First-principles data

Within B3LYP-D4/C-PCM with 12 explicit outer waters, [Ce(C2H4NO2)3(H2O)3] in water (tricapped trigonal prismatic, doublet, ligand bound by 3 amine N and 3 carboxyl O; ligand, in any protonation state: glycinate) is found to have a ⟨r(Ce–O_carboxyl)⟩ of 2.518 Å, a mean Ce–N_amine distance of 2.696 Å, an average Ce–OH₂ bond length of 2.663 Å, a nHB donated to outer-shell waters of 7 and a number of hydrogen bonds donated to the solute by outer-shell water molecules of 10.